Simulation summary

formula	system	method	remark	E_mix (reference: InSbTe3 and InSbSe3 sheets of the same type) [meV/atom]
InSbTe2Se	sheet	HSE06	doubtful: it includes the strain energy of another functional's geometry	30.70